CH3NHCH2 on the (0001) surface of cobalt | rev-vdW-DF2 | shortest C–Co bond length between adsorbate and surface 2.12 Å | shortest N–Co bond length between adsorbate and surface 2.00 Å | r_max(C–H), adsorbate-internal bonds 1.12 Å | length of the C–N bond in the adsorbed state 1.47 Å | length of the N–H bond in the adsorbed state 1.02 Å
corundum (aluminium oxide), Cu_Al, charge -1, spin 1/2, about C1 symmetry, nucleus: O with 3 Al at 1.80 to 1.91 Å and 1 Cu at 2.16 Å, 2.16 Å from the atom with the most spin | DD-PBE0 on HSE06 geometries | isotropic ¹⁷O hyperfine constant A_iso -8.50 MHz | anisotropic ¹⁷O hyperfine coupling constant b (A∥ = a + 2b) -3.76 MHz | ¹⁷O quadrupole coupling constant 2.54 MHz | N↑ − N↓ in the atom's Voronoi cell 0.015 electrons
nitrogen substituting for oxygen in amorphous InGaZnO4 generated with a cooling rate of 270 K/ps, EF − E_CBM = 0, vs. ½N2 and ½O2 | DD-PBE0 (remark: a learned potential made the glass; not checked against measurements, and a related check on crystals missed; a single hole may be bound too weakly) | site-to-site variation (standard deviation) of ΔHf for the defect with charge 0 0.22 eV
Si(100)-(2×1), with one OH and one H on each dimer, and every OH on the same side of the row, band of the antisymmetric deformation of CH3 bonded to C (mixed with the scissor of CH2 bonded to C and N; antisymmetric deformation of CH3 bonded to N; 7 modes per cell) at the reacting site after the step O-H* + Hf(NEtMe)4 → O-Hf(NEtMe)3* + HNEtMe, 1.2 nm² cell | r2SCAN+rVV10 (remark: the product may have lower forms) | ω_harm (lowest mode of the band) 1465 1/cm | harmonic frequency ω of the band's highest-frequency mode 1488 1/cm